With SevenNet-l3i5 (machine-learned potential), we obtain for Ge substituting for In (site 1 of 4) in In4Al3P6As (R3m) (1 in 12) an energy of substitution of 0.42 eV.

Calculations on the (100) surface of CaRhGeSi2 (I4mm) (8.3 Å film) with r²SCAN yield an E_vac − EF of 4.02 eV.

Calculations on the (111) face of cubic Hf6Zr2N (Fm-3m) (15.4 Å thick film) with GGA-PBEsol yield an E_vac − EF of 4.52 eV.

Calculations on AgZnPO4 (I-4) with HSEsol yield a calculated direct gap Eg,dir of 4.246 eV and a mh* (harmonic average over directions) of 3.796 mₑ.

Calculations on monoclinic In2GaAlTe4 (C2) with PET-OMat-S (machine-learned potential) yield a volume of 34.9 Å3/atom.

With r²SCAN+D3(BJ)-ATM, we obtain for a neutral Te vacancy (3-fold site) in RhAgTe4 (P2/m) (24-atom cell) a N(E) within ~0.4 eV of EF of 0.394 states/eV per atom.

Calculations on a Bi atom occupying a Sb lattice site in orthorhombic Sr2Rh5Sb4 (Fmmm) (1 in every 12 substituted) with GGA-PBEsol yield an energy of substitution of 0.81 eV.

Calculations on the (010) face of monoclinic Y6AuSe5 (C2/m) (6.1 Å thick film) with vdW-DF-C09 (remark: doubtful: it includes the strain energy of another functional's geometry) yield a surface energy γ of 1.24 J/m².